DFT results

Crystal & Symmetry & Method & Mean Bader basin volume (Ba) [Å³] & Mean Bader basin volume (Bi) [Å³] & Mean Bader basin volume (F) [Å³] \\
\hline
Bi$_2$Ba$_3$F$_{12}$ & P1 & r2SCAN meta-GGA & 24.0 & 18.1 & 14.8 \\